GIPAW in r2SCAN-L, on the structure from r2SCAN predicts that cubic Zn2Ti3O8 (element: O) has a mean shift of ¹⁷O of 426 ppm and a largest span of ¹⁷O's shielding of 346 ppm.